Simulation summary

1. a-Ga-Zn-O (cation ratio Ga:Zn = 1:2), Zn atom (bonded to 4 O; 2.69 Å from the defect) at interstitial H (charge +1; as a hydroxyl; nearest metals Zn at 2.5 Å, Zn at 2.7 Å, Zn at 2.8 Å, Ga at 2.8 Å and Ga at 3.1 Å): HSE06 on r2SCAN geometries (remark: such values missed their lab check; a learned potential made the glass; includes a lasting rearrangement of the glass) C_Q(⁶⁷Zn) 15.0 MHz
2. decomposition of adsorbed SiHOCH(CH₂N(CH₃)₂)(CH₃) to adsorbed SiOCH(CH₂N(CH₃)₂)(CH₃) and adsorbed H over Ni(111): harmonic transition-state theory on optB88-vdW//rev-vdW-DF2 (remark: the same calculation in rev-vdW-DF2 missed its lab check on barriers) log₁₀ of the forward rate constant k_f (s⁻¹) at 200 °C 12.8, log₁₀ of the forward rate constant k_f (s⁻¹) at 300 °C 12.9, log₁₀ of the forward rate constant k_f (s⁻¹) at 400 °C 13.0, log10 of the reverse rate constant in s⁻¹ at 300 °C, per site at unit coverages 9.6
3. gaseous IrClBr2⁺, quartet, cation of: dibromochloroiridium: ωB97X-D3(BJ) (remark: a ground state's spin is unsure) charge on the Ir atom from Hirshfeld population analysis (HPA) 0.42 e, charge on the Cl atom from Hirshfeld population analysis (HPA) 0.10 e, least positive bromine partial atomic charge (Hirshfeld) 0.20 e, maximum Hirshfeld atomic charge q_max(Br) 0.28 e, Hirshfeld spin density on Ir 1.70, Hirshfeld spin density on Cl 0.38
4. Si-terminated IrSi(011) slab with N substituted at one Si site 2.7 Å below the surface, lattice parameters b < a < c, N moves off the lattice site on relaxation: rev-vdW-DF2 N z-coordinate relative to the top atoms of the clean slab (positive towards vacuum) -2.55 Å, deviation of the nitrogen atom from the regular lattice position 0.97 Å, shortest d(N–Ir) 1.99 Å, atoms-in-molecules (AIM) charge of nitrogen -0.76 e, largest atomic displacement in the host lattice 1.11 Å
5. the reaction Ru(chd)(CO)3* → Ru(CO)3* + chd* on Ru(0001) precovered with 1.3 chd per nm², 1.59 nm² cell, chd: 1,3-cyclohexadiene: rev-vdW-DF2 (remark: the search may have missed a lower arrangement of the layer) d_TS(Ru-C), breaking bond 2.78 Å, magnitude of the imaginary frequency at the transition state in the rigid-slab approximation 117 1/cm, net Bader charge on the adsorbate in the activated complex -1.55 e, E_ZPE(TS) − E_ZPE(IS) -0.20 eV
6. an O vacancy in amorphous Ga-Zn oxide (Ga:Zn = 1:5), 150-atom sample no. 6: HISS (remark: a learned potential made the glass; not checked against measurements; corrected for the glass's own relaxation) percolation barrier for migration, referenced to the deepest site, charge +2 1.42 eV
7. amorphous SiO₂ with a methylated surface, used as a model of SiOCH, having 2.8 Si-CH₃ and 1.4 OH per square nanometer, reaction O-H* + SiMe3(NHSiMe3) → O-SiMe3* + SiMe3(NH2) (SiMe3(NHSiMe3) = hexamethyldisilazane), 1.45 nm² periodic slab model: rev-vdW-DF2//r2SCAN+rVV10 (remark: not checked against measurements; one patch of a glass that a learned potential made; the slab may have a lower form) ΔE_rxn (separated reactants → adsorbed products) -1.17 eV, ΔE, separated reactants → separated products -0.80 eV, energy required to desorb the gaseous product 0.37 eV
8. amorphous In-Ga-Zn oxide (In:Ga:Zn = 1:3:6), O atom (bonded to 2 Ga and 1 Zn at 1.79 to 2.34 Å), defect-free, quenched sample 2: DFT-r2SCAN (remark: such values missed their lab check; a learned potential made the glass) ¹⁷O QCC (C_Q) 4.74 MHz, quadrupolar asymmetry 0.87
9. a 5-layer stack of BN in Ab Bc Ab Bc Ab stacking, sites lettered from the bottom, anions in capitals: DFT (LDA) (remark: not checked against measurements) difference in mean electrostatic potential at the atomic sites (layer 2 minus layer 1, counted from the bottom) 157.6 mV, difference in mean electrostatic potential at the atomic sites (layer 3 minus layer 2, counted from the bottom) -136.5 mV, difference in mean electrostatic potential at the atomic sites (layer 4 minus layer 3, counted from the bottom) 136.5 mV, difference in mean electrostatic potential at the atomic sites (layer 5 minus layer 4, counted from the bottom) -157.6 mV
10. neutral Sn atom interacting with a neutral Bi atom in vacuum, lowest-energy state found, with respect to the isolated atoms: scalar-relativistic r2SCAN (remark: not checked against measurements) interaction energy at a separation of 0.9 Å 577.7 eV, interaction energy at a separation of 1 Å 366.9 eV, interaction energy at a separation of 1.1 Å 234.3 eV
11. Ca-doped polar orthorhombic HfO₂ (Pca2₁) with Ca on 3.12% of cation sites and charge-compensating vacancies on 1.56% of O sites, epitaxial constraint: polar phase (111), biaxial strain +1%, orientation of lowest energy for this phase, 1 SQS, Hf₃₁CaO₆₃: DFT (LDA) (remark: not checked against measurements) energy referenced to the polar Pca21 film 0.0 meV per formula unit
12. bare TiN(100), CF3COOH adsorbed, 1.16 nm² cell: RPBE//r2SCAN+rVV10 (remark: not checked against measurements) adsorption energy of the intact molecule, negative when bound -0.27 eV
13. elementary step MoCl₃* + * → MoCl₂* + Cl* on Mo(111): RPBE//rev-vdW-DF2 E_a from the adsorbed reactant 0.18 eV
14. an isolated pair of neutral Li and Cr atoms, lowest electronic state found, head-on collision, by centre-of-mass energy: scalar-relativistic CCSD(T) (remark: not checked against measurements) apsis of the collision at 10 eV 1.144 Å, apsis of the collision at 30 eV 0.874 Å, apsis of the collision at 100 eV 0.621 Å, apsis of the collision at 300 eV 0.4177 Å, apsis of the collision at 1000 eV 0.2572 Å, apsis of the collision at 3000 eV 0.1443 Å
15. the aqueous half-reaction [SbOCl2(OH)3]²⁻ + 2 H⁺ + 2 e⁻ ⇌ [SbCl2(OH)3]²⁻ + H2O: PBE0-D3(BJ)/SMD//B3LYP-D4 with no outer waters (remark: the same calculation in ωB97M-V/SMD missed its lab check; the method's mean absolute error on like measurements is 0.38 V) standard-state reduction potential referenced to SHE 0.95 V
16. interstitial O₂ in an amorphous In–Ga–Zn oxide with atomic ratio In:Ga:Zn = 4:1:1, referenced to O₂ gas with the Fermi level at the bottom of the conduction band, in the configuration beside a void that for defect charge 0 is triplet O₂, one oxygen atom bonded to no metal and the other to indium at 2.59 Å: DFT-HSE06 (remark: a learned potential made the glass; not checked against measurements, and a related check on crystals missed; without dispersion; one site in one model) energy required to form the defect in charge state 0 0.91 eV, energy required to form the defect in charge state -1 0.16 eV, energy required to form the defect in charge state -2 0.04 eV
17. the gas-phase ion-pair formation e⁻ + BiBr → Bi⁺ + Br⁻ + e⁻: PBE0-D3(BJ)//ωB97X-D3(BJ) (remark: not checked against measurements; an atom's spin-orbit lowering may be too small) 0 K thermochemical limit for the reaction 6.82 eV
18. monoclinic InGaZnO₄ [P2/m], Fᵢ, no cation disorder, net spin moment 3 μB in charge state +2 and 2 μB in charge state +1, charge state +1 being a metastable configuration: DFT-r2SCAN (remark: the same atoms are lower as another defect; one charge would lose its carrier to a band; depends on the cell's size) mass-weighted atomic displacement between the relaxed +2 and +1 charge states 0.78 amu^½ Å, largest atom displacement on changing charge state, +2/+1 0.04 Å
19. neutral N atom interacting with a neutral Co atom in vacuum, lowest-energy state found, separate α and β spatial orbitals: scalar-relativistic Hartree-Fock (remark: unlike r2SCAN's) net number of unpaired spins at a separation of 0.45 Å 4, net number of unpaired spins at a separation of 1.1 Å 4, net number of unpaired spins at a separation of 1.2 Å 4, net number of unpaired spins at a separation of 1.3 Å 4, net number of unpaired spins at a separation of 1.4 Å 2
20. Pt_Si defect in the topmost plane of the Si-terminated (011) surface of PtSi, b < a < c setting: rev-vdW-DF2 (remark: this method missed its lab check on pure metals) Pt_Si defect formation energy with chemical potentials from solid Pt and solid Si 1.35 eV, segregation energy relative to the equivalent site 5.1 Å below the surface (negative if this site is favored) 0.18 eV
21. gas-phase electron-impact dissociative ionization GaH₃(CO) + e⁻ → CO⁺ + GaH₃ + 2e⁻: PBE0-D3(BJ)//ωB97X-D3(BJ) (remark: not checked against measurements) 0 K thermochemical limit for the reaction 14.34 eV
22. ZrO₂:(In,Nb) in the polar Pca2₁ phase, on 3.12% and 3.12% of cation sites respectively, at zero stress, single quasirandom Zr₃₀InNbO₆₄ supercell without domain walls, tensor axes: 1 long axis, 3 along P (P = 0 in fluorite): DFT (LDA) (remark: not checked against measurements) elastic stiffness constant C44 85 GPa, elastic stiffness constant C55 91 GPa, elastic stiffness constant C66 128 GPa
23. clean Co(0001) surface, C atom (in C2H5; bonded to 3 H and C, and to Co of the surface) of reacted AlEt3 (split into C4H10Al (on Co) and C2H5 (on Co)), surface concentration Γ = 1.19 nm⁻²: PBEsol ΔSCF on r2SCAN+rVV10 geometries (remark: not checked against measurements; other products may be lower) core-level C 1s binding-energy shift (relative to C bonded to 3 H and C in gaseous AlEt3, after adding the adsorbate-free surface's work function) -0.56 eV
24. surface Si vacancy on Si-terminated OsSi(111) (CsCl structure), ideal surface with the energetically preferred termination: r2SCAN + transition-state theory with r2SCAN vibrations (remark: this method missed its lab check on pure metals' adatoms; this ideal face wouldn't be stable in equilibrium; uses lower magnetic states in which it wasn't relaxed) log₁₀(D_d / cm² s⁻¹) at 300 °C -4.5, log10(δD_s / cm³ s⁻¹) at 100 °C, stoichiometric crystal -40.5, log10(δD_s / cm³ s⁻¹) at 300 °C, stoichiometric crystal -29.6, log10(δD_s / cm³ s⁻¹) at 400 °C, stoichiometric crystal -26.6
25. SiHI on the Ru/Si-terminated CsCl-type RuSi(110) surface: rev-vdW-DF2 minimum adsorbate–surface Si–Ru distance 2.43 Å, shortest bond from adsorbate Si to surface Si 2.87 Å, internal Si-H bond length of the adsorbate 1.50 Å, internal Si-I bond length of the adsorbate 2.52 Å
26. GaN(0001) surface precovered with 3/4 ML OH and 1/4 ML H₂O atop Ga, with 1.9 HF per nm² then adsorbed, in-plane supercell area: 1.05 nm2: HSE06//r2SCAN+rVV10 (remark: the polar slab has an unscreened field; the starting surface has a lower form) vacuum potential energy step change from the unmodified surface, relative to the deep-slab potential 0.49 eV
27. amorphous In-Ga-Zn oxide (In:Ga:Zn = 4:2:3), O atom (bonded to 1 Ga and 2 Zn at 1.83 to 2.00 Å), defect-free, quenched sample 5: HSE06 on r2SCAN geometries (remark: such values missed their lab check; a learned potential made the glass) ¹⁷O QCC (C_Q) 4.35 MHz
28. dissociative attachment process e + IrOBr₂ → Br⁻ + IrOBr in the gas phase: ωB97M-V//ωB97X-D3(BJ) (remark: not checked against measurements) 0 K thermochemical limit for the reaction -0.72 eV
29. Mo(110)/m-HfO₂(010)/Mo(110) (+5.6 O/nm²), mean line of the regular O atoms 3 to 5.5 Å from the metal in the monoclinic HfO2(010) in a stack: PBEsol ΔSCF on r2SCAN geometries (remark: one small model of the interface; the oxide's binding energies are probably too high) oxygen 1s photoelectron binding energy E_b below the Fermi level, calibrated to one experimental reference line 531.17 eV
30. the aqueous cleavage of the Si-Si bond of Si(OH)3-SiH3 (a cluster model of silicon) by OH⁻, 6 further explicit waters, etchant at 1 mol/L, an alternative to the lowest path found, associative path: r2SCAN-D4/SMD//B3LYP-D4 (remark: this method missed its lab check) effective activation Gibbs energy at 25 °C (maximum rise above the lowest preceding minimum, reactants included) 57.2 kJ/mol
31. Gd-doped polar orthorhombic HfO₂ (Pca2₁) with Gd on 6.25% of cation sites and charge-compensating vacancies on 1.56% of O sites, (001) thin film under +2% epitaxial strain, equal biaxial, one Hf₃₀Gd₂O₆₃ SQS supercell, single-domain, Cartesian 1 along the longest lattice vector of the polar cell, 3 along +P with fluorite as the zero of polarization: DFT (LDA) (remark: not checked against measurements) effective piezoelectric coefficient d33,f of a clamped film along the film normal -5.70 pm/V
32. N_Se in the top Se plane paired with the nearest-site N_Se in the bottom plane of free-standing ML 2H-WSe₂: DFT-HSE06 stable charge state at midgap Fermi level 0.00 e, q_max (stable charge states) 0.00 e, minimum stable defect charge q_min -2 e